Calculated properties

A (110) slab of BaCu$_2$Zn$_9$ (I4$_1$/amd) was studied in DFT-r2SCAN, where its E$_{surf}$ equals 1.07 J/m^2.
A (120) slab of CuNa$_2$O$_4$V (Pmn2$_1$) was studied in DFT-r2SCAN, where its E$_{surf}$ equals 0.42 J/m^2.
The (010) surface of LiAl2Ti2NbO10 (Amm2) was studied in DFT-r2SCAN, where its E$_{surf}$ equals 1.12 J/m^2.
Within DFT-r2SCAN, a (051) slab of AsGaGe$_8$ (Imm2) (remark: may be polar) is found to have an E$_{surf}$ of 1.06 J/m^2.